Simulation summary

Compound & Space group & Method & ΔH$_{f}$ [eV/atom] \\
\hline
VW$_{2}$Mo$_{2}$ intermetallic & R-3m, #166 & r²SCAN & -0.09 \\
thallium cerium protactinium oxide (TlCePa$_{2}$O$_{8}$) & I-4m2, #119 & r²SCAN & -3.26 \\
Zn$_{5}$In intermetallic & P4/mmm, #123 & r²SCAN & 0.09 \\
rubidium lanthanum selenide (RbLaSe$_{2}$) & P6$_{3}$/mmc, #194 & r2SCAN+rVV10 & -2.08 \\